Computed values

The band of the antisymmetric Si-C stretch of C bonded to four Si (mixed with the bend of SiH bonded to C and two Si; skeletal bend at C bonded to four Si; one mode per cell) at the reacting site after the step SiH2Cl2(g) → SiHCl2* + H* (at the two atoms of one dimer (bare Si and bare C)) on clean Si(001)-2×1 (2.4 nm² cell) was studied in DFT (PBEsol) (remark: not checked against measurements; the product may have lower forms; less sure, as it couples to atoms that were held), where its IIR per cell (E ⊥ surface) equals 0.0 km/mol.

The band of the O-H stretch of OH bonded to Si (one mode per cell) at the reacting site after the step Ru(chd)(CO)3 → Ru(chd)(CO)2* + CO (chd = 1,3-cyclohexadiene) on α-cristobalite SiO2(101) with 4.9 single silanols per nm² (1.6 nm² cell) was studied in DFT (PBEsol) (remark: not checked against measurements; the product may have lower forms), where its IIR per cell (E ⊥ surface) equals 34 km/mol.

Within rev-vdW-DF2, the band of the C-O stretch of CO bonded to Ru (the higher in wavenumber of 2 such; one mode per cell) at the reacting site after the step Ru(dmbd)(CO)3 → Ru(dmbd)(CO)2* + CO (dmbd = 2,3-dimethylbutadiene) on β-Si3N4(0001) with 6.0 NH2 and 6.0 NH per nm² (1.5 nm² cell) (remark: not checked against measurements; the product may have lower forms) is found to have an IIR per cell (E ⊥ surface) of 0.9 km/mol.